At the PBEsol level, Bi1 Ga1 Zn1 (space group F-43m) shows a theoretical energy gap of 0.00 eV.

At the HSE06 level, half-Heusler TiIrAs shows an average volume per atom of 16.9 Å^3/atom.

According to LDA, P1 Te2 Ti2 (space group R-3m) has an electronic density of states near the Fermi level (within about 0.2 eV) of 0.461 states/eV per atom.

At the HISS level, the (11-20) surface plane of Al2 In1 P1 Sb2 (space group P3m1) (8.5 Å thick film) (remark: doubtful: this k-mesh is coarse for a metal) shows an electron affinity of 3.90 eV.

At the B3PW91 level, PuAl2 (space group Fd-3m) (remark: doubtful) shows a theoretical largest E_g near the Fermi energy of 0.608 eV and a theoretical energy gap between occupied and unoccupied states of 0.608 eV. In experiments on it, the band gap is 0 eV (MgCu2 type, metallic, no gap).

According to HSE06, the (100) surface of Cs2PdTe2 (space group Immm) (4.1 Å film) (remark: doubtful: it includes the strain energy of another functional's geometry) has a surface energy σ of 0.37 J/m^2.

At the rVV10 level, a neutral Ta-on-Pt antisite in Pt2 Se10 Sn2 Ta1 (space group P-3m1) (45-atom simulation cell, with respect to the elemental phases) shows a formation energy E_f of -0.17 eV.

According to HSE06, Hf1 Nb2 Pd15 Si3 (space group Cmmm) (remark: doubtful: it includes the strain energy of another functional's geometry) has a formation energy from the elements of -0.74 eV/atom.